DFT results

Compound  System  Theory  Remark  Result
interstitial O in amorphous InGaZnO4 (cooled at 270 K/ps)  at a site where it rests at charge 0 as a peroxide ion, with O bonded to Ga at 1.90 Å, Ga at 2.04 Å, and O bonded to In at 2.31 Å, Zn at 2.31 Å, In at 2.63 Å, Fermi level at the conduction band minimum, against ½O2  HISS  a learned potential made the glass; not checked against measurements, and a related check on crystals missed; a single hole may be bound too weakly; one site in one model  formation energy (charge -1) 0.28 eV
NH2 adsorbed on Ru/Si-terminated CsCl-type RuSi(110)  -  r2SCAN+rVV10//rev-vdW-DF2  the same calculation in rev-vdW-DF2 missed its lab check  formation energy (against NH3(g) and H2(g)) -0.32 eV